Calculated properties

B1 lead sulphide, Al substituting for Pb
functional: DD-RSH-CAM
d_min(Al–S), q = +1: 2.28 Å
off-centre displacement of the Al atom at charge +1: 0.66 Å

stibnite antimony(III) sulfide, Al substituting for Sb, Wyckoff position 4c, coordinated by 5 S at an average distance of 2.70 Å
functional: HSE06
d_min(Al–S), q = 0: 2.24 Å
off-centre displacement of the Al atom at charge 0: 0.65 Å
d_min(Al–S), q = -2: 2.33 Å
off-centre displacement of the Al atom at charge -2: 0.31 Å